Computed values

clean Ru(0001) surface, N atom (in C4H12N2Si; bonded to 2 C and Si, and to Ru of the surface) of reacted SiH2(NMe2)2 (split into C4H13N2Si (on Ru) and H (on Ru)), coverage 0.99 per nm² | r2SCAN ΔSCF on r2SCAN+rVV10 geometries (remark: not checked against measurements; other products may be lower) | core-level N 1s binding-energy shift (relative to N bonded to 2 C and Si in gaseous SiH2(NMe2)2, after adding the adsorbate-free surface's work function): -0.08 eV | initial-state part of the N 1s shift (relative to N bonded to 2 C and Si in gaseous SiH2(NMe2)2, after adding the adsorbate-free surface's work function): 2.64 eV | final-state (screening) part of the N 1s shift (relative to N bonded to 2 C and Si in gaseous SiH2(NMe2)2, after adding the adsorbate-free surface's work function): -2.72 eV
OH-terminated amorphous SiO₂ (4.1 OH nm⁻²), reaction O-H* + Ru(tmm)(CO)3 → O-Ru(CO)3(tmm·H)* (Ru(tmm)(CO)3 = tricarbonyl(trimethylenemethane)ruthenium) at a full inhibitor layer of 1,2,4-triazole (bound by triazole + OH* → C2H2N3* + H2O; 3.4 per nm²), less one molecule per cell,, 1.45 nm² cell, gas at 10 Pa | transition-state theory on ωB97M-V//r2SCAN+rVV10 (remark: not checked against measurements; one patch of a glass that a learned potential made; the slab has a lower form; with estimated vibrations) | activation energy for reaction out of the adsorbed state from the Arrhenius equation at 250 °C: 1.44 eV | log10 of the first-order rate constant for reaction of the adsorbed species, in s⁻¹, at 250 °C: -1.1 | base-10 logarithm of the reverse rate coefficient in s⁻¹ at 250 °C: 1.6 | log10 of the one-way (forward) rate per site in s⁻¹ at 250 °C, with no reverse reaction: -8.9